Simulation summary

DFT (LDA) gives TaMoW₂Se₈ (space group Pmm2) (remark: doubtful: it includes the strain energy of another functional's geometry) an energy of mixing from TaW3Se8 and TaMo3Se8 in the Pmm2 structure of -0.538 meV/atom.